- amorphous InGaZnO4 of low density (5.24 g/cm³), In atom (neighbours O at 2.03, 2.14 and 2.27 Å; H at 1.94 Å; nearest metal In at 2.99 Å; 1.79 Å from the defect) at an O vacancy holding one H (charge 0; as H on metal; the missing O was bonded to 2 In and 2 Zn; nearest metals In at 1.8 Å, In at 2.2 Å, Zn at 2.3 Å, Zn at 2.5 Å and Ga at 4.0 Å): r2SCAN (remark: a learned potential made the glass; this form is never the stable one in HSE06) s-orbital spin population in the atom's PAW sphere 0.030 electrons, p-projected spin density integrated over the atomic PAW sphere 0.014 electrons, local d spin magnetization in the PAW sphere 0.006 electrons